Computed values

compound & method & result \\
\hline
TiO$_2$(100) (P4$_2$/mnm)/LiTaO$_3$(11-20) (R3c) heterostructure & r2SCAN+rVV10 with HSE06 band edges & valence band offset E$_v$(TiO$_2$) − E$_v$(LiTaO$_3$) 1.02 eV; conduction band offset E$_c$(TiO$_2$) − E$_c$(LiTaO$_3$) -0.854 eV \\
HfO$_2$(100) (Pca2$_1$)/Ba$_4$As$_2$O(001) (I4/mmm) heterostructure & r2SCAN+rVV10 with HSE06 band edges & valence band offset E$_v$(HfO$_2$) − E$_v$(Ba$_4$As$_2$O) -3.64 eV; conduction band offset E$_c$(HfO$_2$) − E$_c$(Ba$_4$As$_2$O) 1.26 eV \\
Li$_3$N(10-10) (P6/mmm)/GaAs(111)B (F-43m) heterostructure, fit 2 & r2SCAN+rVV10 with HSE06 band edges & valence band offset E$_v$(Li$_3$N) − E$_v$(GaAs) -0.760 eV; conduction band offset E$_c$(Li$_3$N) − E$_c$(GaAs) -0.0593 eV \\
C2/c BiO2(001) on I4/mmm CaO2(001), fit 2 & r2SCAN+rVV10 with HSE06 band edges & valence band offset E$_v$(BiO$_2$) − E$_v$(CaO$_2$) -1.04 eV; conduction band offset E$_c$(BiO$_2$) − E$_c$(CaO$_2$) -3.84 eV \\